DFT results

gray As, Sn substitutional (Sn_{As}), 1 out of 54 by r2SCAN+rVV10 (remark: doubtful: it includes the strain energy of another functional's geometry) → substitution energy -0.20 eV
Sn₃Pd₄Mg₂ (C2/m), (001)-oriented surface, t_film = 9.1 Å by r2SCAN+SOC → work function 4.79 eV
2H-NiBaO₃ (P6₃/mmc), (112̄0)-oriented surface, t_film = 11.2 Å by r²SCAN → surface energy 1.01 J/m²
GaMo₂C (R3m), substitutional Mn impurity at the Mo site (Mn_{Mo}) (site 1 of 2), x_Mn = 7.14% by r²SCAN → density of states within about 0.4 eV of the Fermi level 0.474 states/eV per atom, spin polarisation near the Fermi level -3.69 %, net spin moment of the cell 3.249 μB, largest spin moment on one atom 3.002 μB